## single Cu adatom on freestanding graphene with one C vacancy, lattice expanded 2% in both in-plane directions
r2SCAN+rVV10 results
remark: this method missed its lab check
adsorption energy at the most stable site, relative to the isolated atom (positive = bound): 4.59 eV
saddle-point energy for passing through, measured from the free-atom limit: -3.48 eV
ΔE at the most stable site vs. bulk Cu: -0.45 eV
ETS for penetration vs. bulk Cu: 0.66 eV
energy relative to an adatom on the pristine sheet at its deepest site: -3.90 eV
energy relative to an adatom on the pristine sheet at the transition state for passing through: -2.79 eV

## gas-phase dissociative ionization e⁻ + Ge(tBu)Cl3 → Ge(tBu)Cl2 + Cl⁺ + 2 e⁻
B2GP-PLYP-D3(BJ)//ωB97X-D3(BJ) results
remark: not checked against measurements
thermochemical threshold at 0 K: 16.88 eV

## α-cristobalite SiO2(101) with 4.9 single silanols per nm², reaction C3H9OSi* + H* → C3H10OSi at a full inhibitor layer of (dimethylamino)trimethylsilane (bound by SiMe3(NMe2) + H* → SiC3H9* + C2H7N; 2.5 per nm²), 1.63 nm² cell
transition-state theory on ωB97M-V//r2SCAN+rVV10 results
remark: r2SCAN+rVV10 missed its lab check on layers' densities and losses; no saddle was found
log10 of net reaction events per site per second at 150 °C, disregarding competing reactions: -43.3
log10 of net reaction events per site per second at 250 °C, disregarding competing reactions: -31.5
log10 of net reaction events per site per second at 350 °C, disregarding competing reactions: -23.5
log10 of net reaction events per site per second at 450 °C, disregarding competing reactions: -17.8

## amorphous Ga-Zn-O with Ga:Zn = 1:2, O atom (bonded to 1 Ga and 2 Zn; 3.90 Å from the defect) at an O vacancy (charge 0; the missing O was bonded to 2 Ga and 1 Zn; nearest metals Ga at 1.6 Å, Ga at 1.6 Å, Zn at 2.9 Å, Zn at 3.4 Å and Zn at 3.4 Å)
HSE06 on r2SCAN geometries results
remark: such values missed their lab check; a learned potential made the glass; includes a lasting rearrangement of the glass
¹⁷O NMR quadrupolar coupling parameter C_Q: 5.16 MHz

## bare TiN(100), reaction Mo(NtBu)2(NMe2)2 → Mo(NtBu)2(NMe2)* + NMe2* (Mo(NtBu)2(NMe2)2 = bis(tert-butylimido)bis(dimethylamido)molybdenum) at a full inhibitor layer of acetic acid (bound by AcOH → C2H3O2* + ½ H2; 5.6 per nm²), 1.78 nm² cell, gas at 10 Pa
transition-state theory on rev-vdW-DF2//r2SCAN+rVV10 results
remark: not checked against measurements; a higher saddle may lie on the way; a surface atom is drawn up, over an unknown barrier; from a constrained structure, not a true saddle; its electronic state is in doubt; the inhibitors move aside, over an unknown barrier; the product can fall back, so it assumes a further step that takes 1 s; with estimated vibrations
log10 of net reaction events per site per second at 150 °C, disregarding competing reactions: -56.0
log10 of net reaction events per site per second at 250 °C, disregarding competing reactions: -49.0
log10 of net reaction events per site per second at 350 °C, disregarding competing reactions: -44.2

## reaction Al(CH3CH(CH2)CH3)2(iPr-amd)* → Al(CH3CH(CH2)CH3)(iPr-amd)* + CH3CH(CH2)CH3* on Al/Ni-terminated NiAl(110), iPr-amd: N,N'-diisopropylacetamidinate
optB88-vdW//rev-vdW-DF2 results
remark: this method puts whole depositions too far uphill
ΔE_rxn (species adsorbed separately): -0.27 eV

## a single Mo adatom at a close-packed step, with Cu in every second site of its edge, of Mo(110)
transition-state theory on r2SCAN+rVV10 results
remark: this method missed its lab check on barriers; the adatom is metastable, as it's lower once it enters or rearranges the surface; the slab's magnetism may be an artefact; the added element's arrangement is assumed
per-path rate constant for interlayer hopping down the step at 25 °C: 7.9e-17 s⁻¹
per-path rate constant for interlayer hopping down the step at 100 °C: 4.6e-11 s⁻¹
per-path rate constant for interlayer hopping down the step at 250 °C: 0.00017 s⁻¹
per-path rate constant for interlayer hopping down the step at 400 °C: 0.77 s⁻¹

## bare CuO(111) surface, top Cu atom (originally bonded to 3 O), cell area 1.39 nm²
r2SCAN+rVV10 results
remark: a lower magnetic state may exist; r2SCAN+rVV10 distorts this crystal's cell
Bader atomic charge of Cu: 0.99 e
minimum Cu-surface bond length: 1.81 Å

## MnP-structured NiSi(010) with a thin TiN capping layer made by melt-quenching, 44×10¹⁴ atoms/cm² in the layer, 2-sample average, 114 Å² lateral cell
r2SCAN results
remark: a learned potential made the layer
average Ni–N bond length between deposited atoms and the substrate: 2.06 Å
average Ni–Ti bond length between deposited atoms and the substrate: 2.77 Å
average Si–N bond length between deposited atoms and the substrate: 1.84 Å
average Si–Ti bond length between deposited atoms and the substrate: 2.75 Å

## Pca2₁ HfO₂ with 6.25% Sc on cation sites, compensated by vacancies on 1.56% of O sites, film orientation (111), +3% biaxial strain, Hf₃₀Sc₂O₆₃ simulation cell, one quasi-random structure
HSE06 on r2SCAN+rVV10 geometries results
remark: not checked against measurements
calculated band-gap energy (counting any defect levels): 5.21 eV

## GaN (gallium mononitride), B-N pair (B(Ga)–Nᵢ), charge 0, spin 1/2, about Cs symmetry, nucleus: B with 4 N at 1.50 to 1.65 Å, part of the defect, 1.5 Å from the atom with the most spin
r2SCAN on HSE06 geometries results
remark: in a test radical the isotropic part was over 25% off the all-electron value
¹¹B isotropic HFCC: -21.7 MHz
b(¹¹B) (A∥ = a + 2b): 2.51 MHz

## InGaZnO₄ (amorphous, low density, 4.75 g/cm³), O atom (bonded to 1 In and 2 Ga at 1.82 to 2.23 Å), defect-free, melt-quenched sample 8
LAK on r2SCAN geometries results
remark: such values missed their lab check; a learned potential made the glass
¹⁷O NMR quadrupolar coupling parameter C_Q: 4.75 MHz